Compound  Case  Theory  sum of Ge atomic spin populations [electrons]  sum of N atomic spin populations [electrons]  sum of O atomic spin populations [electrons]  sum of Y atomic spin populations [electrons]
quartz-type GeO2  nitrogen-for-oxygen substitution paired with an yttrium-for-germanium substitution, Q = 0, S = 1, ~C1  PBEsol on HSE06 geometries  0.01  1.78  0.21  -0.01